monoclinic ZrSnSe<sub>2</sub>Te<sub>2</sub> in C2/m was studied in optPBE-vdW, where its density of states within about 0.4 eV of the Fermi level equals 0.228 states/eV per atom.
Within HSE03, rhombohedral Lu<sub>6</sub>TaO<sub>12</sub> in R-3 (remark: doubtful: the average over energy may be far from the value at the Fermi level itself, and can even change the other way) is found to have a density of states within about 0.4 eV of the Fermi level of 0.444 states/eV per atom.